According to RPBE//rev-vdW-DF2, the reaction Ru(cod)(CO)* → Ru(CO)* + cod* on Ru(0001) (cod: 1,5-cyclooctadiene) (remark: this method puts whole depositions too far uphill) has a reaction energy E_rxn, non-interacting separate adsorbates of 1.00 eV.